DFT results

spinel Co₂SiO₄, double counting: following, kelvin: 600; PBEsol+DMFT at 600 K; magnetic-ion character at the poorer band edge in DMFT, set to 0 if gapless or if a wide band determines the gap 91 %; average long-lived magnetic moment of the Co atoms from DMFT 2.9 Bohr magnetons